B3LYP-D4/C-PCM with no outer waters run on [Mn(C₃H₂O₄)(OH)(H₂O)₃]⁻ anion in water, trigonal bipyramidal, sextet, ligand bound by 1 carboxyl O; ligand, in any protonation state: malonate finished: bond length from Mn to the ligand's carboxyl O = 2.164 Å, bond length from Mn to hydroxide = 1.991 Å, shortest bond length from Mn to water = 2.179 Å, longest bond length from Mn to water = 2.279 Å